First-principles data

[r2SCAN meta-GGA] Sc6Ru2In (Immm): ΔHf = -0.4 eV/atom
[GGA-PBE] Er2Be6O9 (C2): ΔHf = -2.8 eV/atom
[r2SCAN+U] AgCrF3 (C2/c): ΔHf = -2.1 eV/atom
[HSE06 hybrid DFT] RbSrAlF6 (F-43m): ΔHf = -3.7 eV/atom
[HSE06 hybrid DFT] inverse trirutile Cr2WO6 (P42/mnm): ΔHf = -2.3 eV/atom
[r2SCAN meta-GGA] La(AsF6)F2 (C2/c): ΔHf = -3.1 eV/atom
[r2SCAN meta-GGA] LiAgMg2F6 (Immm): ΔHf = -3.1 eV/atom
[r2SCAN meta-GGA] tungsten monocarbide (WC) (Pm-3m): ΔHf = 0.7 eV/atom [experimental value: WC (α, P-6m2): formation enthalpy = -0.207 eV/atom (single crystal)]
[r2SCAN meta-GGA] LiNi2O4 (Fd-3m): ΔHf = -1.3 eV/atom
[GGA-PBE] Heusler MgPd2In: ΔHf = -0.7 eV/atom
[r2SCAN meta-GGA] MnFeO2(OH)2 (P21): ΔHf = -1.6 eV/atom
[r2SCAN meta-GGA] calcium titanium trioxide (CaTiO3) (P63/mmc): ΔHf = -3.2 eV/atom [experimental value: CaTiO3 (Pnma): formation enthalpy = -1660.6 kJ/mol (298 K)]
[r2SCAN0] Cs2NaAl3F12 (R-3m): ΔHf = -3.8 eV/atom
[r2SCAN meta-GGA] Sr2SiO3(CO3) (P21): ΔHf = -2.8 eV/atom
[r2SCAN meta-GGA] La13Ni2Al4 (Immm): ΔHf = -0.2 eV/atom
[r2SCAN meta-GGA] KBaGeSi3 (P21), spin-unpolarized: ΔHf = -0.2 eV/atom
[r2SCAN+rVV10] cadmium diiodide (CdI2) (R3m): ΔHf = -0.7 eV/atom [experimental value: CdI2 (CdI2 type, P-3m1): formation enthalpy = -204 kJ/mol]
[r2SCAN meta-GGA] LiBe4Zn (F-43m): ΔHf = 0.0 eV/atom
[HSE06 hybrid DFT] hafnium carbodiimide (Hf(CN2)2) (I4/mmm): ΔHf = -0.3 eV/atom
[GGA-PBEsol] Mn4TiS8 (C2/m): ΔHf = -0.8 eV/atom
[r2SCAN meta-GGA] ThAu2Al2 (P4/nmm): ΔHf = -0.8 eV/atom
[r2SCAN+U] NiMoO4(OH) (P-1): ΔHf = -1.4 eV/atom
[r2SCAN meta-GGA] AgAuTe2Se2 (P2/c): ΔHf = -0.1 eV/atom
[r2SCAN meta-GGA] Lu7Pd2Te2 (Imm2): ΔHf = -0.9 eV/atom